First-principles data

W2Ta2Ge3Si5 (Pm, monoclinic) by DFT-r2SCAN → unit-cell edge length a 4.663 angstrom, length of lattice vector b 4.642 angstrom, unit-cell parameter c 8.062 angstrom, conventional-cell β 90.19 deg
rock-salt nickel oxide, lithium-for-nickel substitution (LiNi), dopant: Li, 25% by DFT-PBEsol (remark: not the ground state; doubtful) → unit-cell edge length a 4.016 angstrom, ΔV_atom/V_atom -5.761 %
ZnPdBe4 (F-43m, cubic), nickel-for-zinc substitution (NiZn), 1/4 substitution by DFT-PBE → unit-cell edge length a 6.155 angstrom, average nearest-neighbor distance at the 16-coordinate dopant site 2.542 angstrom, ΔV_atom/V_atom -1.504 %
hcp yttrium (P63/mmc, hexagonal), substitutional zirconium (ZrY), 1/36 substitution by DFT-PBEsol → unit-cell edge length a 3.584 angstrom, unit-cell parameter c 5.554 angstrom, average nearest-neighbor distance at the 12-coordinate dopant site 3.457 angstrom, ΔV_atom/V_atom -0.995 %
MoWTaN3 (P3m1, trigonal) by DFT-PBE → unit-cell edge length a 2.904 angstrom, unit-cell parameter c 8.627 angstrom
rubidium tantalate (P4mm, tetragonal) by DFT-PBE → unit-cell edge length a 3.851 angstrom, unit-cell parameter c 5.757 angstrom, ρ 6.115 g/cm^3, average nearest-neighbor distance ⟨d_NN⟩ 2.110 angstrom, average bond length from Ta to its 5 closest atoms 1.954 angstrom
GaIn3P4 (Amm2, orthorhombic), tin-for-indium substitution (SnIn) (site 2 of 2), 1/12 substitution by DFT-PBEsol → unit-cell edge length a 4.081 angstrom, length of lattice vector b 8.237 angstrom, unit-cell parameter c 11.51 angstrom, average nearest-neighbor distance at the 4-coordinate dopant site 2.543 angstrom, ΔV_atom/V_atom 0.682 %
InGaS3 (R32), As substituting for S (site 1 of 2), 1 in 18 by DFT-PBEsol → unit-cell edge length a 6.406 angstrom, unit-cell parameter c 17.10 angstrom, average nearest-neighbor distance at the 4-coordinate dopant site 2.652 angstrom, ΔV_atom/V_atom 1.433 %
SnGeSiN4 (Pm, monoclinic), gallium-for-germanium substitution (GaGe) (site 1 of 2), 1/4 substitution by DFT-PBE → unit-cell edge length a 8.241 angstrom, length of lattice vector b 3.152 angstrom, unit-cell parameter c 8.315 angstrom, average nearest-neighbor distance at the 4-coordinate dopant site 1.907 angstrom, ΔV_atom/V_atom 0.993 %
Sc2CSe (R3m, rhombohedral) by DFT-PBE → unit-cell edge length a 3.791 angstrom, unit-cell parameter c 20.64 angstrom
NiPdSi (P31m, trigonal), gallium-for-silicon substitution (GaSi) (next to 3 Ni and 6 Pd), 1/9 substitution by DFT (LDA) → unit-cell edge length a 6.038 angstrom, unit-cell parameter c 3.439 angstrom, average nearest-neighbor distance at the 9-coordinate dopant site 2.495 angstrom, ΔV_atom/V_atom 0.617 %
HgMgSeTe (P3m1, trigonal), aluminum-for-magnesium substitution (AlMg), dopant: Al, 11.1% by DFT-r2SCAN → unit-cell edge length a 4.493 angstrom, unit-cell parameter c 7.208 angstrom, average nearest-neighbor distance at the 4-coordinate dopant site 2.587 angstrom, ΔV_atom/V_atom 0.227 %